formula & symmetry & system & theory & remark & work function [eV] \\
\hline
PtTi$_{6}$Ge$_{2}$ & P$\bar{6}$2m & (10$\bar{1}$0) surface plane, 12.4 Å slab & PBEsol & - & 4.14 \\
PtAuAgZn & P4mm & (110) surface, 6.1 Å film & PBEsol & - & 4.96 \\
Al$_{3}$Nb$_{5}$ & - & (101)-oriented film, thickness ≈ 11 Å, Ta substituted for the outermost Nb & PBEsol & - & 4.41 \\
LaCa$_{4}$Sr$_{2}$ & P3m1 & (11$\bar{2}$0) surface plane, 9.7 Å slab & WC & - & 1.38 \\
fluorite-type Sn$_{2}$Pt & - & (311) surface plane, 3.9 Å slab & PBEsol & - & 4.23 \\
Zn$_{2}$Ni$_{2}$Ge & P$\bar{3}$m1 & (10$\bar{1}$0) surface plane, 3.4 Å slab & r2SCAN & doubtful & 4.46 \\
MoCu & P4/mmm & (110) surface, 5.4 Å film & r²SCAN+rVV10 & - & 4.30 \\
Hf2TaSi2 & P4/mbm & (100) surface, 13.6 Å film & PBEsol & - & 4.04 \\
1T-TaTe$_{2}$ & P$\bar{3}$m1 & 2D sheet, 4 monolayers & HSE06+D3(BJ) & - & 4.51 \\
In$_{3}$Pt$_{2}$RhMg$_{3}$ & P$\bar{6}$2m & (10$\bar{1}$0) surface plane, 6.7 Å slab & HSE06 & - & 4.15 \\
NbSn3S8 & P2/m & sheet, 2 layers & HSEsol & - & 5.85 \\
Al$_{5}$Co$_{6}$Ti & Cmmm & (010) surface plane, 18.1 Å slab & LDA & - & 5.00 \\